DFT results

formula, symmetry, method, lowest optical phonon at the zone centre (negative if imaginary) [cm⁻¹]
Ti2CoCu, P4/mmm, PET-OMat-S (machine-learned potential), 104.2
Ir3NiSi8, Pmmm, MACE-MPA-0 (machine-learned potential), 61.18